Calculated properties

Calculations on iridium(111) on lanthanum oxide (0001) with r2SCAN+rVV10 with HSE06 band edges yield a φBn of 2.92 eV.
With r2SCAN+rVV10, we obtain for rhombohedral RbNdS2(10-14) on an orthorhombic La4O4Se3(110) substrate an ideal work of separation of 0.738 J m⁻², a d_min (film–substrate) of 2.24 Å and an interface dipole (ID) of 0.0750 eV.